DFT results

clean Ni(111) surface, surface Ni atom (bonded to 9 Ni, and to Cl of the adsorbate; level with the adsorbate-free surface's top heavy atom; one of 3 alike) beside the adsorbed product of the step MoO2Cl2 → MoO2Cl* + Cl*, adsorbed at an areal density of 1.20/nm² by RPBE ΔSCF on r2SCAN+rVV10 geometries (remark: its lab check passed, but had no case like this; the product may have lower forms; about the mean of a spin-split line) → Ni 2p3/2 binding energy shift relative to the substrate peak -0.24 eV
bare NiSi(010), in the setting Pnma, whose b is the shortest axis, surface Ni atom (bonded to 4 Si, and to Sn of the adsorbate; 0.1 Å above the adsorbate-free surface's top heavy atom) beside reacted Sn(NMe2)4 (split into C6H18N3Sn (on Ni and Si) and C2H6N (on Si)), coverage 0.44 per nm² by RPBE ΔSCF on r2SCAN+rVV10 geometries (remark: its lab check passed, but had no case like this; the thin slab distorts; the surface is metastable, as it has a lower form; other products may be lower) → Ni 2p3/2 binding energy shift relative to the substrate peak -0.51 eV